First-principles data

1. CuGaZn (P4/nmm): PBEsol calculated energy band gap 0.00 eV